CaAg (space group P4/mmm, No. 123); DFT-LDA (remark: doubtful: it includes the strain energy of another functional's geometry); enthalpy of mixing ΔH_mix with respect to pure Fm-3m calcium and Fm-3m silver -322.6 meV/atom